With DFT-HSE06, we obtain for V2PdN [R-3m] a density of states within about 0.2 eV of the Fermi level of 0.605 states/eV per atom and a mean Fermi velocity of 4.594 10⁵ m/s.

With DFT-HSE06, we obtain for strontium dialuminate [C2/c] (+1% biaxial strain parallel to (001)) a calculated smallest direct gap of 5.425 eV. Measurements on SrAl4O7 (C2/c) find an optical gap of 5.11 eV (powder, doped with 15% Dy3+, combustion synthesis, UV absorption).

With DFT-PBEsol, we obtain for CaMg2BiAs [P3m1] (remark: without LO-TO splitting) a highest zone-center phonon frequency of 259 cm⁻¹.

Calculations on InAl5P4Bi2 [P3m1] with DFT (LDA) yield a density of states within about 0.4 eV of the Fermi level of 0.177 states/eV per atom.